First-principles data

At the r2SCAN level, Ti3Ni2O8 in C2/m shows an avg. NN distance at the Ni site (5 neighbors) of 2.040 Å.